Q: What does transition-state theory on HSE06-D3(BJ)//r2SCAN+rVV10 give for the reaction C8H18O3P* + H2 → OctPO3H2 + H* at a full inhibitor layer of octylphosphonic acid (bound by OctPO3H2 + OH* → PC8H18O3* + H2O; 0.7 per nm²) on methylated amorphous SiO<sub>2</sub> with 2.8 Si-CH<sub>3</sub>/nm² and 1.4 OH/nm² (model of SiOCH) (1.45 nm² cell, gas at 10 Pa) (remark: r2SCAN+rVV10 missed its lab check on layers' densities and losses; one patch of a glass that a learned potential made; the slab may have a lower form)?
A: The log10 k<sub>des</sub> (k<sub>des</sub> in s⁻¹) for the gaseous product at 250 °C is 12.2.

Q: What does r2SCAN give for a Ga atom (neighbours O at 1.82, 1.83 and 1.89 Å; H at 1.63 Å; nearest metal Ga at 3.11 Å; 1.63 Å from the defect) at an O vacancy holding one H (charge +1; as H on metal; the missing O was bonded to 1 Ga and 3 Zn; nearest metals Ga at 1.8 Å, Zn at 1.9 Å, Zn at 2.9 Å, Zn at 3.1 Å and Ga at 3.3 Å) in amorphous InGaZnO4 (cooled at 3 K/ps) (remark: not checked against measurements; a learned potential made the glass; includes a lasting rearrangement of the glass; without the cell's charged background, about 0.2 eV higher per unit of positive charge; with the core hole its sign may differ)?
A: The initial-state Ga 1s core-level binding energy shift relative to the Ga average in the defect-free film is 0.06 eV and the Ga 1s binding energy shift without final-state effects, relative to the same atom in the absence of the defect is 0.32 eV.

Q: What does HSE06 give for antisite Ga on the N sublattice in wurtzite gallium nitride (space group P6<sub>3</sub>mc) (charge +3, spin 1/2, about Cs symmetry, nucleus: N with 4 Ga at 1.89 to 1.97 Å, 4.21 Å from the atom with the most spin) (remark: this charge is never the stable one)?
A: The p-orbital spin population in the atom's PAW sphere is 0.009 electrons.

Q: What does ωB97M-V//r2SCAN+rVV10 give for the reaction Si-H* + RuCp2 → Si-Ru(C5H5)* + CpH (RuCp2 = bis(cyclopentadienyl)ruthenium) on H-terminated 4H-SiC(0001) (one H per surface Si atom) (0.98 nm² cell) (remark: not checked against measurements; on the hexagonally stacked one of this polytype's two terraces; the gaseous product is hardly bound there)?
A: The ΔE<sub>rxn</sub> (separated reactants → adsorbed products) is 2.33 eV.